First-principles data

Q: What does PBEsol give for MoPt3Ni3 (P63/m)?
A: The electronic density of states near the Fermi level (within about 0.4 eV) is 0.998 states/eV per atom.

Q: What does HSE06 give for hexagonal NbMo<sub>2</sub>C<sub>3</sub> (P-62c, No. 190)?
A: The electronic density of states near the Fermi level (within about 0.4 eV) is 0.365 states/eV per atom, the arithmetic mean of the Voigt and Reuss shear moduli is 213.1 GPa, the Hill-averaged Young's modulus is 532.8 GPa, the highest zone-center phonon frequency of the computed cell is 740.3 cm⁻¹, the enthalpy of mixing ΔH<sub>mix</sub> from the P-6m2 end members MoC and NbC is 12.47 meV per atom and the polycrystalline Poisson's ratio ν (Hill average) is 0.250.

Task: estimate the LDA result for the (11-20) facet of trigonal Rb<sub>2</sub>NaRhCl<sub>6</sub> (P-3m1, No. 164) (10.4 Å thick).
Answer: conduction band minimum below the vacuum level 4.54 eV

Task: estimate the rev-vdW-DF2 result for tetragonal Pd<sub>4</sub>Te (P-42<sub>1</sub>c, No. 114).
Answer: ΔH<sub>f</sub> -0.15 eV atom⁻¹

Task: estimate the PBEsol result for Mg2Hg2PbGe3As8 (C2).
Answer: V/N 26.0 Å³/atom

Q: What does r2SCAN give for a V_Bi× center in La₆AlBi (P4/mmm) (32-atom cell)?
A: The average nearest-neighbor outward relaxation at the defect site is 0.054 Å and the displacement d<sub>max</sub> of the most displaced host atom is 0.091 Å.

Task: estimate the optB88-vdW result for Ti4SnSiN2 (P-6m2).
Answer: electronic density of states near the Fermi level (within about 0.4 eV) 0.585 states/eV per atom

Task: estimate the HSE06 result for the point defect Ga<sub>Zn</sub> in tetragonal AuCu<sub>2</sub>Zn (P4/mmm, No. 123) (1/8 substitution) (remark: doubtful: it includes the strain energy of another functional's geometry).
Answer: substitution energy 0.04 eV